First-principles data

r²SCAN ΔSCF on r²SCAN+rVV10 geometries run on pristine bixbyite-type Y2O3(111), surface Y atom (bonded to 5 O, and to 2 O of the adsorbate; 1.1 Å below the adsorbate-free surface's top heavy atom) beside reacted acetylacetone (enol) (split into C5H7O2 (on Y) and H (on O)), adsorption density 0.52 nm⁻² (remark: its lab check passed, but had no case like this; other products may be lower; less sure for a transition metal in a compound) finished: ΔE_B(Y 3d5/2) relative to the substrate line = 0.35 eV, Y 3d5/2 CLS in the initial-state approximation, relative to the substrate peak = 0.26 eV, Y 3d5/2 final-state shift vs. the substrate line = 0.09 eV
PBEsol on rescaled r²SCAN geometries run on iridium silicide IrSi (Pnma, No. 62), Cl interstitial, p(HCl) = p(H2) = 1 bar, assuming no compound formation (remark: not checked against measurements; the small cell strains the interstitial, raising its energy) finished: common logarithm of the equilibrium Cl-to-host atom ratio in solid solution at 100 °C = -79.9, common logarithm of the equilibrium Cl-to-host atom ratio in solid solution at 400 °C = -46.6, common logarithm of the equilibrium Cl-to-host atom ratio in solid solution at 800 °C = -31.0
DFT (r2SCAN) run on titanium silicide TiSi2 (Fddd, No. 70), unsupported Ø 2.03 nm nanowire with [100] axial orientation, made, crystal axes a, b, c in increasing length, each repeating unit containing 111 atoms as Ti37Si74, conduction along the wire length at 300 K (remark: not checked against measurements) finished: G_ball = 20.2 G₀, ballistic conductance per unit cross-sectional area = 0.481 ×10¹⁵ S/m², bulk-normalized ballistic conductance per area = 0.719, ratio of electrical conductivity to that of the bulk for a common constant relaxation time = 0.405
LAK on r²SCAN geometries run on In-Ga-Zn oxide (amorphous, 1:1:2 metal atomic ratio), Zn atom (bonded to 4 O; 2.71 Å from the defect) at interstitial H (charge -1; as a hydroxyl; nearest metals Zn at 2.4 Å, Zn at 2.5 Å, Zn at 2.6 Å, Zn at 2.7 Å and In at 2.8 Å) (remark: such values missed their lab check; a learned potential made the glass; it may ionize in a larger cell; metals trap two of the electrons, and in HSE06 such forms are almost never as stable as charge +1) finished: nuclear quadrupole coupling constant C_Q of ⁶⁷Zn = 7.1 MHz
harmonic transition-state theory on optB88-vdW//rev-vdW-DF2 run on SiBr2CH3* → SiBrCH3* + Br* on the Si-terminated (10-11) surface of hexagonal MoSi2 (remark: the same calculation in rev-vdW-DF2 missed its lab check on barriers; the surface itself rearranges; no saddle, as the path falls straight to the products) finished: 300 °C reverse rate constant per site at unit coverages, log10(k/s⁻¹) = 4.6
DFT (r2SCAN) run on Ru (Fm-3m, No. 225), (110) equi-biaxial tensile straining with free Poisson relaxation perpendicular to the plane finished: average in-plane true stress at 0.8% biaxial strain = 5.45 GPa, average in-plane true stress at 2% biaxial strain = 12.9 GPa
harmonic transition-state theory on r²SCAN+rVV10//rev-vdW-DF2 run on decomposition of surface-bound CH3F to surface-bound CH3 and fluorine adatom on Rh(100) (remark: the same calculation in rev-vdW-DF2 missed its lab check on barriers; a lower path, on which other bonds change too, may exist) finished: log10(k_f/s⁻¹) at 200 °C = -0.6, log10(k_f/s⁻¹) at 300 °C = 1.8, log10(k_f/s⁻¹) at 400 °C = 3.5, 300 °C reverse rate constant per site at unit coverages, log10(k/s⁻¹) = -6.4, log₁₀ of the surface reaction probability per collision from the gas phase at 300 °C = -9.5
HSE06-D3(BJ)//r²SCAN+rVV10 with a ωB97M-V cluster correction run on H-terminated Si(100)-(2×1) with one H per dimer atom, reaction Si-H* + AlEt3 → Si-Et* + AlHEt2 (ligand's swap with surface hydrogen), slab area 1.18 nm² per cell (remark: not checked against measurements) finished: E_act (adsorbed reactants → TS) = 1.06 eV, energy of the transition state with respect to the infinitely separated reactants = 0.32 eV, E_a,rev (from adsorbed products) = 1.10 eV, overall ΔE‡ including the desorption step (greatest rise from any state to any that follows it) = 1.06 eV
r²SCAN+rVV10 run on wurtzite GaN with Ca on 8.33% of the cation sites and Ti on 8.33% of the cation sites, (0001) film at +2% biaxial strain, one quasi-random Ga40Ca4Ti4N48 cell, lowest unconstrained path found for polarization reversal in 48 formula units (remark: not checked against measurements) finished: transition-state energy for polarization switching, relative to the initial polar state = 84.0 meV per formula unit
LC-ωPBE-D3(BJ)/SMD//B3LYP-D4 with no outer waters run on the aqueous conversion of [Cr(C2H6NO)(H2O)4]²⁺ (octahedral, quartet, ligand bound by 1 alcohol O and 1 amine N) to [Cr(C2H7NO)(OH)(H2O)3]²⁺ (octahedral, quartet, ligand bound by 1 alcohol OH and 1 amine N, protonated at coordinated alcohol O), balanced by liquid water; ligand, in any protonation state: ethanolamine (remark: not checked against measurements) finished: Gibbs energy change under standard-state conditions at 25 °C = 5.4 kJ mol⁻¹
ωB97M-V//ωB97X-D3(BJ) run on gas-phase ligand exchange Sc(Me-amd)Cp2 + SiH3N(CH3)2 → Sc(N(CH3)2)Cp2 + SiH3N(C(CH3)(NCH3))(CH3), Me-amd: N,N'-dimethylacetamidinate (remark: not checked against measurements) finished: ΔH of reaction at 298 K = 112.1 kJ mol⁻¹, molar Gibbs energy change on reaction at 100 °C and a pressure of 1 bar = 120.1 kJ mol⁻¹, molar Gibbs energy change on reaction at 200 °C and a pressure of 1 bar = 121.5 kJ mol⁻¹, molar Gibbs energy change on reaction at 300 °C and a pressure of 1 bar = 122.8 kJ mol⁻¹, molar Gibbs energy change on reaction at 400 °C and a pressure of 1 bar = 124.0 kJ mol⁻¹
RPBE//rev-vdW-DF2 run on atomic O adsorbed on Al/Co-terminated CoAl(110) precovered with 13.2 O per nm², cell cross-section 0.91 nm^2 (remark: the same calculation in rev-vdW-DF2 missed its lab check on clean surfaces; the surface itself rearranges; the layer rearranges into a higher form than its reference, and a lower one may exist; an adsorbed state may be short-lived; may include a further rebuilding of the surface) finished: formation energy ΔE_f with respect to gaseous H2O and H2 = 1.11 eV, adsorption energy relative to that on the clean surface (positive = destabilized) = 1.42 eV
DD-PBE0 on HSE06 geometries run on bixbyite In2O3 (Ia-3, No. 206), In-site Ir, charge +2, spin 1, on the In site with 6 O at a mean 2.18 Å, about Ci symmetry, nucleus: In with 6 O at 2.10 to 2.37 Å, 3.37 Å from the atom with the most spin, mean of 2 alike (remark: the isotropic part lacks core polarization) finished: ¹¹⁵In isotropic hyperfine constant = 40.0 MHz, axial component of the ¹¹⁵In hyperfine tensor, (A∥ − a_iso)/2 = 4.09 MHz
transition-state theory on RPBE//r²SCAN+rVV10 run on α-AlF3(01-12) carrying one AlF3 adspecies, ligand transfer F* + TiCl4 → Cl* + TiFCl3, which hands Cl to the added Al atom (originally bonded to 5 F; already with 1 Cl in place of as many F), 1.92 nm^2 surface supercell (remark: r2SCAN+rVV10 missed its lab check on barriers; a higher saddle may lie on the way; a lower path may exist; the barrier may be largely the molecule's release from another site; this method's largest rise lies between other states) finished: log10 of the rate per vacant site in s⁻¹ for barrier crossing from the gas phase, 1 Torr and 250 °C = -5.8, log10 of the rate per vacant site in s⁻¹ for barrier crossing from the gas phase, 1 Torr and 350 °C = -4.4
rev-vdW-DF2 with spin-orbit coupling run on monolayer GaSe-type InS on a polar α-In2Se3-type Ga2Se3 monolayer, GaSe-type InS on the polar layer's sixfold side, polar-layer dipole pointing away from it, 1×1 on 1×1, polar layer strained to fit (remark: not checked against measurements) finished: energy of the top of the valence band measured from the vacuum level on the upper side, at 0.22 of the distance from Γ to K = -6.232 eV, proportion of the valence-band-edge state localised in layer 1 from the bottom = 58 %, proportion of the valence-band-edge state localised in layer 2 from the bottom = 42 %, CBM energy at the Γ point referenced to the top-surface vacuum level = -5.451 eV, contribution of layer 1 from the bottom to the conduction band minimum = 84 %, contribution of layer 2 from the bottom to the conduction band minimum = 16 %
DFT (r2SCAN) run on OsAl (Pm-3m), interstitial P, most stable site, P next to 2 Al and 4 Os finished: energy quantum of the softest of the three localised phosphorus vibrations with the host held fixed = 62 meV, P vibrational energy ħω (middle of three modes, frozen host lattice) = 62 meV, highest P vibrational frequency ħω in the rigid-lattice approximation = 65 meV